DFT results

Formula; Symmetry; Case; Functional; Remark; Result
OH/H-terminated GaN(10-10) (one OH per surface Ga, one H per surface N); -; etch step *Ga + *OH + HF(g) + HF(g) → *Ga-F + HF(g) + H2O(g) (HF turning OH into H2O, with a second HF as the proton's relay), 0.99 nm² slab model; r2SCAN+rVV10; -; "slab HOMO energy vs. vacuum before the reaction step -6.52 eV; slab conduction band minimum (CBM) including surface states, relative to vacuum, before reaction -3.64 eV; vacuum-referenced energy of the slab's highest occupied state after reaction and desorption of any volatile product -6.79 eV; bottom of the slab's unoccupied states relative to vacuum at the end of the step, with any evolved gas removed -3.90 eV"
wurtzite AlN; P6₃mc; N-site H (H(N)), off-site H (H_i-vacancy-like), q = -1, total spin moment 1 μB; r2SCAN; -; "d(H–Al) for the nearest Al atom among the neighbours of H and of its original site 1.69 Å; H–Al stretching force constant for the nearest Al among the neighbors of H and of its initial site 4.9 eV/Å²; H–Al distance for the 2nd nearest Al atom among the neighbors of H and of its initial site 1.92 Å; longitudinal force constant between H and the 2nd nearest of the Al atoms neighboring it or its starting site 0.3 eV/Å²; 3rd shortest H–Al distance, counting neighbors of H and of its unrelaxed position 1.94 Å; H–Al stretching force constant for the 3rd nearest Al among the neighbors of H and of its initial site 0.1 eV/Å²"
amorphous SiO2 with 4.1 OH per nm²; -; "etch step (*O)SiF3 + CH3F(g) → *OCH3 + SiF4(g) (CH3F breaking the last Si-O back bond; once the site has reacted with 2 HF), at the Si that starts bonded to F at 1.56, F at 1.57, F at 1.57 and O at 1.60 Å, whose 1.60 Å bond breaks, 1.45 nm² cell"; HSE06-D3(BJ)//r2SCAN+rVV10 with a ωB97M-V cluster correction; "not checked against measurements; one patch of a glass that a learned potential made; one site of one small amorphous model; the surface is metastable, as it has a lower form"; "energy change on adsorption of the intact reactant (negative if bound) -0.36 eV; E_rxn (non-interacting products minus non-interacting reactants) 0.13 eV; ΔE_rxn from isolated reactants to adsorbed products (before desorption) -0.20 eV"
one Hf atom on free-standing pristine monolayer 1T-PtSe2; -; at the transition state for passing through; r2SCAN+rVV10; -; E_def of the sheet 5.66 eV